First-principles data

When Y2AgSn [Amm2, No. 38] is calculated with MACE-MPA-0 (machine-learned potential) (remark: without LO-TO splitting), the ω_max(Γ) is 145 cm-1. When Ti2PtPdGa2 [P-6m2, No. 187] (under 12 GPa) is calculated with r2SCAN, the density of states within about 0.2 eV of the Fermi energy is 0.538 states/eV per atom. When ScYInGa [P4mm, No. 99] is calculated with PBEsol, the incompressibility is 72 GPa. We ran r2SCAN on Ta5Cr [P4/mmm, No. 123] and found that its cell volume per atom is 17.0 A^3/atom.